r²SCAN+rVV10 gives the reaction Si-O + HCl → Si-Cl + H-O of one molecule with one Si-O bond in OSG (SiCOH) with two methyl groups per three Si atoms (modeled as Si27C18O45H54) (in the product state after cleavage of one typical Si–O bond (length 1.62 Å, Si–O–Si angle 139°, Si center bound to 4 O, departing O to 2 Si)) (remark: the glass is a bond-switching model) a Si···O separation of the attacked centre and the leaving atom of 3.25 angstrom, a Si–Cl distance (attacked atom to the molecule's Cl) of 2.03 angstrom, a distance of the transferred hydrogen atom from the molecule's chlorine atom of 3.30 angstrom and a distance between the leaving O and the transferred H of 0.96 angstrom.